| crystal | space group | method | result |
|---|---|---|---|
| PtSr6Ba2 | Fm-3m | DFT (r2SCAN) | nearest neighbours (Sr–Pt) 2.99 Å; nearest neighbours (Ba–Sr) 4.37 Å |
| K5NaO2Se | P4/mmm | r2SCAN+rVV10 | nearest neighbours (Na–O) 2.16 Å; nearest neighbours (K–O) 2.63 Å; nearest neighbours (K–Se) 3.40 Å |
| AcCa2NaO4 | I4/mmm | DFT (r2SCAN) | nearest neighbours (Ac–O) 2.47 Å; nearest neighbours (Ca–O) 2.47 Å; nearest neighbours (Na–O) 2.47 Å |
| Ag3Te2Se | Immm | DFT (r2SCAN) | nearest neighbours (Ag–Se) 2.76 Å; nearest neighbours (Ag–Te) 2.85 Å |